Calculated properties

alpha-quartz SiO₂(0001) bearing 9.7 geminal silanol groups per square nanometer, C atom (in C12H33HfN4; bonded to 3 H and C; C-C 1.53 Å; one of 3 alike) of reacted Hf(NEtMe)4 (turned into C12H33HfN4 (with H from the slab, on O)), θ = 0.70 nm⁻²; r2SCAN ΔSCF on r2SCAN+rVV10 geometries (remark: not checked against measurements; other products may be lower); carbon 1s core-electron binding energy shift (ΔCEBE) from the C site with 3 H and one C as bonded neighbours in an isolated TEMAH molecule: -0.07 eV; initial-state part of the C 1s shift (relative to C bonded to 3 H and C in gaseous Hf(NEtMe)4): 0.51 eV; final-state (screening) part of the C 1s shift (relative to C bonded to 3 H and C in gaseous Hf(NEtMe)4): -0.58 eV